Task: estimate the r²SCAN result for an In atom (with a share of the trapped electrons; neighbours O at 2.07, 2.10 and 2.36 Å; nearest metal In at 2.93 Å; 1.79 Å from the defect) at an O vacancy holding one H (charge -1; as H on metal; the missing O was bonded to 2 In and 1 Zn; nearest metals In at 1.8 Å, In at 1.8 Å, Zn at 2.0 Å, Ga at 3.0 Å and Ga at 3.4 Å) in a-InGaZnO<sub>4</sub> obtained at a quenching rate of 3 K ps⁻¹ (remark: not checked against measurements; a learned potential made the glass; metals trap two of the electrons, and in HSE06 such forms are almost never as stable as charge +1; without the cell's charged background, about 0.2 eV higher per unit of positive charge; with the core hole its sign may differ).
Answer: ΔE<sub>B</sub>(In 1s, initial state) with respect to the pristine-film In average 0.11 eV and In 1s binding energy shift in the initial-state approximation, relative to the same atom without the defect 0.17 eV